According to DFT-PBE, a (001) film of Cu5Au (about 13 Å thick ({111} on the underlying cubic axes), with Zn for the outermost Cu) (remark: doubtful) has a density of states within about 0.2 eV of the Fermi level of 0.357 states/eV per atom.
At the vdW-DF level, a sheet of TiSSe in P3m1 (1 layer) shows a density of states within about 0.2 eV of the Fermi level of 0.237 states/eV per atom.
At the DFT-PBE level, orthorhombic CoTe2 in Pnnm (remark: doubtful) shows a density of states within about 0.2 eV of the Fermi level of 0.706 states/eV per atom.
According to r2SCAN+D4, ZnCu4 (110) in I4/m (12.3 Å film) has a density of states within about 0.2 eV of the Fermi level of 0.304 states/eV per atom.
According to DFT-PBEsol, CoVSi (010) in Pnma (7.0 Å film) has a density of states within about 0.2 eV of the Fermi level of 1.258 states/eV per atom.
According to DFT-PBE, the (100) surface of YNi2B2C in I4/mmm (3.5 Å film) has a density of states within about 0.2 eV of the Fermi level of 0.551 states/eV per atom.
At the rev-vdW-DF2 level, a (001) film of GeO2 (about 9 Å thick, with S for the outermost O) shows a density of states within about 0.2 eV of the Fermi level of 0.082 states/eV per atom.
According to DFT-PBE, MoB4 (110) in Immm (5.1 Å film) has a density of states within about 0.2 eV of the Fermi level of 0.395 states/eV per atom.
At the DFT-PBE level, α-Ti (10-10) in P6_3/mmc (12.7 Å film) shows a density of states within about 0.2 eV of the Fermi level of 1.568 states/eV per atom.
At the DFT-PBEsol level, Al4Cu5Ir (010) in C2/m (4.0 Å film) shows a density of states within about 0.2 eV of the Fermi level of 0.585 states/eV per atom.
According to DFT-PBEsol, rock salt TiN (001) (14.9 Å film) has a density of states within about 0.2 eV of the Fermi level of 0.465 states/eV per atom.
According to PBE+D3(BJ), a sheet of TaSSe in P6_3mc (2 layers) has a density of states within about 0.2 eV of the Fermi level of 0.794 states/eV per atom.